Formula	Case	Functional	Remark	Barrier for the same area of wall without the defect [eV]
La_Hf–V_O pair at the 180° domain wall lying in the (010) plane of the polar o-phase (Pca2₁) of HfO2	tetragonal mode preserved across the wall, polar layers in registry, charge state +1, defect pair at (0, 0, 0) and (0.25, -0.25, 0.25) in the nonpolar parent cell, 3-fold coordinated O site, one pair per 53 Å² of wall, wall motion with O remaining inside its cation tetrahedron	r2SCAN on r2SCAN+rVV10 geometries	not checked against measurements	0.282
Gd_Hf–V_O pair at the 180° domain wall lying in the (010) plane of the polar o-phase (Pca2₁) of HfO2	with tetragonal displacements inverted across the wall and no slip of the polar layers, giving local Pbca order, defect associate of charge +1 occupying (0, 0, 0) and (0.25, -0.25, -0.25) in reduced coordinates of the nonpolar parent, 3-fold oxygen site, 53 Å² of wall per associate, wall motion taking oxygen across the cation plane	r2SCAN on r2SCAN+rVV10 geometries	not checked against measurements	0.856
La_Hf–V_O pair at the 180° domain wall lying in the (010) plane of the polar o-phase (Pca2₁) of Hf0.5Zr0.5O2	unchanged tetragonal pattern, no offset of the polar layers, alternating (001) cation layers, defect complex of charge +1 at (0, 0, 0) and (0.25, -0.25, -0.25) in the nonpolar parent's unit cell, 3-coordinated O site, one complex per 53 Å² of domain wall, wall propagating by O shifts within the same cation tetrahedron	r2SCAN+rVV10	not checked against measurements	0.141
Al_Zr–V_O pair at the 180° domain wall lying in the (100) plane of the polar o-phase (Pca2₁) of ZrO2	with the tetragonal pattern reversed and the polar layers in register, charge +1, defect at (0, 0, 0) and (0.25, -0.25, -0.25) of the non-polar parent's cell, 3-fold O site, one defect per 51 Å² of wall, wall moving with oxygen crossing the cation plane	HSE06 on r2SCAN+rVV10 geometries	not checked against measurements	0.079
strontium substituted on the hafnium site at the 180° domain wall on (100) in ferroelectric Pca2_1 HfO2	tetragonal mode preserved across the wall, polar layers in registry, charge state -2, defect at (0, 0, 0) in the nonpolar parent cell, one defect per 51 Å² of wall, wall motion with O remaining inside its cation tetrahedron	LDA on r2SCAN+rVV10 geometries	not checked against measurements; depends on the cell's width	0.316
Y in place of Zr paired with a vacancy of O at the 180° domain wall on (010) in polar orthorhombic (Pca21) ZrO2	with the tetragonal pattern reversed and the polar layers in register, which is locally Pbca, charge +1, defect at (0, 0, 0) and (0.25, -0.25, 0.25) of the non-polar parent's cell, 3-fold O site, one defect per 54 Å² of wall, wall moving with oxygen crossing the cation plane	HSE06 on r2SCAN+rVV10 geometries	not checked against measurements	0.768
N in place of O at the 180° domain wall on (010) in polar orthorhombic (Pca21) HfO2	with the tetragonal pattern reversed and the polar layers in register, which is locally Pbca, charge -1, defect at (0.25, 0.25, 0.25) of the non-polar parent's cell, 4-fold O site, one defect per 53 Å² of wall, wall moving with oxygen staying in its cation tetrahedron	HSE06 on r2SCAN+rVV10 geometries	not checked against measurements	1.934
Na_Pb at the 180° (100) domain wall in tetragonal PbTiO3	coherently strained on SrTiO3, defect in the -1 charge state at (0, 0, 0) of the non-polar reference cell, areal defect density on the wall 1/65 Å⁻², flat-wall migration	HSE06 on r2SCAN+rVV10 geometries	not checked against measurements; may not be converged with the cell's length	0.402
O replacing N at the 180° (10-10) DW in wurtzite-phase AlN	IDB* (zigzag), biaxial (0001) strain of +2%, defect charge state +1, areal density on the wall 1/(93 Å²), wall motion with no bowing or kinks allowed	HSE06 on r2SCAN+rVV10 geometries	not checked against measurements	2.491
(21-30) 180° domain wall decorated with a gallium vacancy in wurtzite GaN	kinked IDB*, kink spacing 2½ cells, migrating by kink motion, charge state -3, one defect per 87 Å² of wall	r2SCAN on r2SCAN+rVV10 geometries	not checked against measurements	1.135
H in place of O at the 180° domain wall on (010) in polar orthorhombic (Pca21) Hf0.5Zr0.5O2	with the tetragonal pattern kept and the polar layers in register, cations ordered in planes that alternate along c, charge +1, defect at (0.25, 0.75, 0.25) of the non-polar parent's cell, 3-fold O site, one defect per 53 Å² of wall, wall moving with oxygen staying in its cation tetrahedron	r2SCAN on r2SCAN+rVV10 geometries	not checked against measurements	0.158
proton bound to O at the 180° domain wall on (11-20) in R3c LiNbO3	Y-type wall, q = +1, defect at (0.625, 0.875, 0.25) in the rhombohedral cell of the paraelectric parent, 82 Å² of wall per defect	HSE06 on r2SCAN+rVV10 geometries	not checked against measurements	0.219